Computed values

Task: estimate the r²SCAN result for NiPt2Zn (Pmmm).
Answer: mean Bader charge (Ni) 0.45 e, mean Bader charge (Pt) -0.56 e and mean Bader charge (Zn) 0.67 e